First-principles data

[r2SCAN] ScP2O7 [P21]: spacing between the uppermost valence band and the next one of like spin = 0.00 eV, E_VBM − E_VBM(opposite spin) = 0.44 eV
[r2SCAN] KNpF6 [Fm-3m]: spacing between the uppermost valence band and the next one of like spin = 0.52 eV, E_VBM − E_VBM(opposite spin) = 2.86 eV